Calculated properties

Crystal  Symmetry  System  Functional  Work function [eV]
VSnSe4 (vanadium tin selenide)  C2/m  2D sheet, 2 ML  PBE+D3(BJ)  5.38
Cu3Au-type Pt3Zn  -  (111) slab, d_slab = 8.9 Å  PBE  5.16
B2 rhodium aluminide  Pm-3m  (110) slab, d_slab = 8.5 Å  LDA  4.91
MoReS4 (molybdenum rhenium sulfide)  Cm  2D sheet, 3 ML  LDA  4.71
FeCoB  Fmmm  (110) surface, 3.6 Å film  r2SCAN  4.25
Zr-Ag compound Zr2Ag  -  (001)-oriented film, ~12 Å thick  WC  3.11
TaNbC2 (tantalum niobium carbide)  P-3m1  (10-10) slab, d_slab = 16.2 Å  r2SCAN+SOC  4.61
B33 ZrNi  Cmcm  (001) surface, 10.2 Å film  PBEsol  3.34
ReSTe  F-43m  (001) slab, d_slab = 5.1 Å  PBE  4.75
CdSnSb2 (cadmium tin antimonide)  R3m  (11-20) slab, d_slab = 6.9 Å  r2SCAN  4.94
Co2GeSi  P21  (001) surface, 9.1 Å film  PBEsol  4.59
VSnS4  P2/m  sheet, 2 layers  PBE+D3(BJ)  5.96
ZrTiSe4 (zirconium titanium selenide)  P2/m  2D sheet, number of layers: 1  LDA  5.43
Tl2WCl6 (thallium tungsten chloride)  Fm-3m  (110) slab, d_slab = 14.2 Å  PBE  4.64
Co2NiSi6  Immm  (100) surface, 3.8 Å film  PBEsol  4.80
RuAl2  I4/mmm  (100) surface, 7.9 Å film  HSE06  4.30
yttrium monochloride (YCl)  -  2D sheet  r2SCAN  4.61
niobium phosphide (NbP)  P-6m2  (11-20) slab, d_slab = 8.3 Å  LDA  4.34
TiNbSi2 (titanium niobium silicide)  Immm  (100) slab, d_slab = 5.4 Å  PBE  4.08
titanium aluminide (TiAl)  P-3m1  (10-10) slab, d_slab = 5.1 Å  LDA  4.35
TiReSi (titanium rhenium silicide)  P-62m  (10-10) slab, d_slab = 13.7 Å  PBE  4.26
MoPt2-type VNi2  -  (010) slab, d_slab = 8.8 Å  r2SCAN  4.53
FeB-type zirconium monosilicide  -  (010) slab, d_slab = 7.6 Å  PBE  3.54
NaBi  P4/mmm  (101) surface, 8.5 Å film  r2SCAN+rVV10  3.69